First-principles data

Q: What does DFT-r2SCAN give for C13H11Br2N2Sb (space group Cm, no. 8) (+0.8% equibiaxial strain in (001)) (remark: doubtful)?
A: The electron effective mass is 3.68 electron masses.

Task: estimate the DFT-HSE06 result for Rb2CaPbBr6 (space group Fm-3m, no. 225) (in the Cs2CaPbBr6 lattice).
Answer: electron effective mass 0.44 electron masses

Task: estimate the DFT-PBEsol result for orthorhombic perovskite SrZrO3 (space group Pnma, no. 62) ((100) biaxial strain, ε_∥ = +3%, ε_⊥ = 0).
Answer: electron effective mass 0.66 electron masses

Q: What does HLE17 give for W2ZrS5Te (space group Cm) (remark: doubtful)?
A: The electron effective mass is 2.94 electron masses.

Q: What does rSCAN give for GaAsO4 (space group P21/c, no. 14) (in the ScAsO4 lattice)?
A: The electron effective mass is 0.18 electron masses.

Task: estimate the HSEsol result for SbCr2AlO6 (space group R3, no. 146).
Answer: electron effective mass 0.69 electron masses

Task: estimate the DFT-PBEsol result for ordered Sr0.5Ca0.5Y2O4 (space group F-43m, no. 216).
Answer: electron effective mass 0.44 electron masses

Task: estimate the DFT-PBEsol result for Cd2Pb3S3Se2 (space group Imm2).
Answer: electron effective mass 0.70 electron masses

Task: estimate the TASK result for Rb2Li2ZrSe4 (space group C222, no. 21).
Answer: electron effective mass 1.71 electron masses

Task: estimate the HSE12s result for C9H6FNO3Se (space group P-1, no. 2) (in the C9H6FNO3S lattice).
Answer: electron effective mass 2.92 electron masses

Task: estimate the DFT-PBEsol result for Sc3Ga2Al3As8 (space group Cmm2, no. 35).
Answer: electron effective mass 0.24 electron masses

Task: estimate the DFT-r2SCAN result for CsLaZnF6 (space group P312, no. 149).
Answer: electron effective mass 0.62 electron masses